Calculated properties

Al₂Zr₂Se₃S₃ [Pm]
functional: PBEsol
remark: without LO-TO splitting
highest Γ-point phonon frequency: 363 cm⁻¹

In4S4TeSe [Cm]
functional: PET-MAD-S 1.6+D3(BJ) (machine-learned potential)
remark: without LO-TO splitting
highest Γ-point phonon frequency: 312 cm⁻¹

Zr₅Ir₄Co [P4/mmm]
functional: SevenNet-l3i5 (machine-learned potential)
remark: without LO-TO splitting
highest Γ-point phonon frequency: 205 cm⁻¹

Cu₅Hg₂Al [I4/mmm]
functional: HSE06
remark: without LO-TO splitting
highest Γ-point phonon frequency: 278 cm⁻¹